Calculated properties

Task: estimate the r2SCAN on r2SCAN+rVV10 geometries result for 2H-WS2 (P63/mmc) with As on 1% of the S sites (3.7×10²⁰ cm⁻³) (bulk layered crystal, periodic array of neutral dopants, at the undoped r2SCAN+rVV10 lattice, no spin-orbit coupling) (remark: the same calculation in HSE06 missed its lab check).
Answer: optical effective mass along c (undoped host with as many holes in rigid bands) 0.788 m_e and optical effective mass perpendicular to c (undoped host with as many holes in rigid bands) 0.679 m_e